According to DFT (PBE), HfSi3O8 (Immm) has a polycrystalline shear modulus in the Voigt-Reuss-Hill approximation of 137.9 GPa and a VRH Young's modulus of 347.1 GPa.